{"formula": "TaZrSi", "sg": "Imma, orthorhombic", "xc": "PET-OMAD-S (machine-learned potential)", "lowest Γ-point phonon frequency excluding acoustic modes (imaginary reported as negative) [cm⁻¹]": 88.59}
{"formula": "CuPt-type AgPd", "xc": "r2SCAN meta-GGA", "bulk resistivity at room temperature [μΩ-cm]": 2.9}